| crystal | case | theory | remark | result |
|---|---|---|---|---|
| non-crystalline HfO2 with 6.7 surface OH groups per square nanometer | reaction O-[C2H6ClSi]* + HfCl4 → O-HfCl3* + [C2H6ClSi]Cl at a full inhibitor layer of dichlorodimethylsilane (bound by SiMe2Cl2 + H* → SiC2H6Cl* + HCl; 3.3 per nm²), in-plane cell area 1.19 nm², pressure of the gas 10 Pa | transition-state theory on ωB97M-V//r2SCAN+rVV10 | not checked against measurements; from a constrained structure, not a true saddle; one patch of a glass that a learned potential made; with estimated vibrations | log10(net TOF / s⁻¹) at 150 °C, without competing reactions -19.8; log10(net TOF / s⁻¹) at 250 °C, without competing reactions -16.2; log10(net TOF / s⁻¹) at 350 °C, without competing reactions -13.8 |
| model SiOCH: methylated a-SiO2, 2.8 Si-CH3 nm⁻², 1.4 OH nm⁻² | reaction C3H9Si* + HNMe2 → C5H15NSi + H* (HNMe2 = dimethylamine) at a full inhibitor layer of (dimethylamino)trimethylsilane (bound by SiMe3(NMe2) + H* → SiC3H9* + C2H7N; 0.7 per nm²), in-plane cell area 1.45 nm², pressure of the gas 10 Pa | transition-state theory on r2SCAN+rVV10 | this method missed its lab check on layers' densities and losses; a higher saddle may lie on the way; one patch of a glass that a learned potential made; the slab may have a lower form | log10(net TOF / s⁻¹) at 150 °C, without competing reactions -10.5; log10(net TOF / s⁻¹) at 250 °C, without competing reactions -8.7; log10(net TOF / s⁻¹) at 350 °C, without competing reactions -7.4; log10(net TOF / s⁻¹) at 450 °C, without competing reactions -6.5 |